Computed values

formula, system, theory, remark, peak pull-back force F_max(F) [eV/Å], upward displacement of the F atom at maximum force [Å], zenith angle of the direction of travel as the ejected F clears the surface [degrees], in-plane E_k of the F recoil as it escapes the surface [eV], slab kinetic energy at the moment of F escape [eV], largest displacement of any substrate atom when the fluorine atom breaks free of the surface [Å]
"fluorinated anatase TiO2(101), with 5.2 terminal F and 5.2 bridging F per nm²", "recoil ejection of F from the surface, 6.392 eV primary knock-on atom F in the topmost position, 1 F–Ti bond to the slab, directed along the normal toward vacuum, 1.16 nm² cell, 0 K, one simulation", r2SCAN molecular dynamics, -, 4.19, 0.45, 12, 0.03, 0.52, 0.37
initially clean Ge(100)-p(2×2) (asymmetric dimers) with 4.7 F/nm² added, "recoil ejection of F from the surface, 5.18 eV primary knock-on atom F in the topmost position, 1 F–Ge bond to the slab, directed along the normal toward vacuum, 1.28 nm² cell, 0 K, one simulation", r2SCAN molecular dynamics, -, 3.43, 0.53, 20, 0.07, 0.17, 0.42
F/Mo(110) at a coverage of 7.2 atoms/nm², "recoil ejection of F from the surface, outermost F atom with 3 F-Mo bonds to the surface, 5.733 eV recoil along the outward surface normal, 0.84 nm² cell, 0 K, single trajectory", r2SCAN molecular dynamics, "may be off, as the trajectory didn't conserve energy well; the fragment may still share charge with the slab where its flight was stopped", 2.66, 0.80, 5, 0.01, 0.11, 0.09